{"compound": "CaLaPt10", "space_group": "Pmmm", "method": "r²SCAN", "mean net atomic charge of Ca from Bader analysis [e]": 1.51, "mean net atomic charge of La from Bader analysis [e]": 1.81, "mean net atomic charge of Pt from Bader analysis [e]": -0.33}
{"compound": "Sr2AgSn6", "space_group": "No. 38", "method": "r²SCAN", "mean net atomic charge of Sr from Bader analysis [e]": 1.38, "mean net atomic charge of Ag from Bader analysis [e]": -0.62, "mean net atomic charge of Sn from Bader analysis [e]": -0.36}
{"compound": "RbSrTaSe4", "space_group": "No. 11", "method": "r2SCAN+rVV10", "mean net atomic charge of Rb from Bader analysis [e]": 0.83, "mean net atomic charge of Sr from Bader analysis [e]": 1.54, "mean net atomic charge of Ta from Bader analysis [e]": 1.80, "mean net atomic charge of Se from Bader analysis [e]": -1.04}
{"compound": "Sr3Cu2O5", "space_group": "No. 71", "method": "r²SCAN", "mean net atomic charge of Sr from Bader analysis [e]": 1.56, "mean net atomic charge of Cu from Bader analysis [e]": 0.96, "mean net atomic charge of O from Bader analysis [e]": -1.32}
{"compound": "La8SiTe4S3", "space_group": "No. 166", "method": "r2SCAN+rVV10", "mean net atomic charge of La from Bader analysis [e]": 1.53, "mean net atomic charge of Si from Bader analysis [e]": -2.01, "mean net atomic charge of Te from Bader analysis [e]": -1.35, "mean net atomic charge of S from Bader analysis [e]": -1.60}
{"compound": "K2AgAl3F12", "space_group": "R-3m", "method": "r²SCAN", "mean net atomic charge of K from Bader analysis [e]": 0.93, "mean net atomic charge of Ag from Bader analysis [e]": 0.80, "mean net atomic charge of Al from Bader analysis [e]": 2.64, "mean net atomic charge of F from Bader analysis [e]": -0.88}
{"compound": "Ca2SeBr2", "space_group": "No. 164", "method": "r2SCAN+rVV10", "mean net atomic charge of Ca from Bader analysis [e]": 1.53, "mean net atomic charge of Se from Bader analysis [e]": -1.50, "mean net atomic charge of Br from Bader analysis [e]": -0.78}
{"compound": "Ca2PdCu", "space_group": "No. 11", "method": "r²SCAN", "mean net atomic charge of Ca from Bader analysis [e]": 1.33, "mean net atomic charge of Pd from Bader analysis [e]": -1.64, "mean net atomic charge of Cu from Bader analysis [e]": -1.03}